First-principles data

SnZrTe [I4/mmm, No. 139] was studied in r2SCAN, where its mean Bader charge (Zr) equals 1.55 e, its mean Bader charge (Sn) equals -0.56 e and its mean Bader charge (Te) equals -0.99 e.
Zr8Co3Zn [C222] was studied in r2SCAN, where its mean Bader charge (Zr) equals 0.79 e, its mean Bader charge (Co) equals -1.64 e and its mean Bader charge (Zn) equals -1.39 e.